{"compound": "scheelite scandium orthovanadate", "system": "Mn dopant on a vanadium site, 1 in 4", "method": "DFT-r2SCAN", "unit-cell edge length a [angstrom]": 4.838, "unit-cell edge length c [angstrom]": 10.64, "avg. dopant–NN distance (4 neighbors) [angstrom]": 1.701, "per-atom volume change ΔV/V_0 [%]": -0.351}
{"compound": "HT-TiPtGe", "space_group": "Pnma, No. 62", "method": "MS-PBEl", "near-Fermi-level density of states (DOS, window half-width ≈ 0.4 eV) [states/eV per atom]": 0.407}
{"compound": "Ac2S2Te(11-20)", "space_group": "P-3m1, No. 164", "system": "9.7 Å film", "method": "HISS", "ionization potential (IP) [eV]": 5.10}
{"compound": "HfCuSn", "space_group": "P31m", "system": "Li substituting for Cu, 1 in 9", "method": "SOGGA", "near-Fermi-level density of states (DOS, window half-width ≈ 0.4 eV) [states/eV per atom]": 0.456}
{"compound": "TiSi2C3", "space_group": "P3m1", "system": "(11-20) surface, 4.7 Å film", "method": "DFT-HSE06", "theoretical band gap E_g [eV]": 0.40}
{"compound": "Nb3B2", "space_group": "P4/mbm, No. 127", "system": "Mg dopant on a Nb site (12-fold site), 1 in 18", "method": "DFT-HSE06", "substitution energy E_sub [eV]": 1.72}
{"compound": "ZnHg2Te3", "space_group": "Cmc21, No. 36", "method": "MACE-MPA-0+D3(BJ) (machine-learned potential)", "formation enthalpy [eV per atom]": -0.19}
{"compound": "Ti3Nb2Al2", "space_group": "R-3m", "system": "(0001) surface, 20.0 Å film", "method": "PET-OMAD-S (machine-learned potential)", "specific surface energy [J/m2]": 2.47}